Crystal; Space group; Case; Functional; Remark; Defect formation enthalpy ΔH_f [eV]
tetragonal ordered Cs1.5K0.5S; P-4m2, #115; neutral Vac(K), 24-atom simulation cell, with respect to the elemental phases; DFT-PBEsol; -; 2.41
CdHgSTe; P3m1; neutral Hg vacancy (site 1 of 3), 36-atom cell, from the pure elements; PBEsol+D3(BJ); doubtful: it includes the strain energy of another functional's geometry; 1.83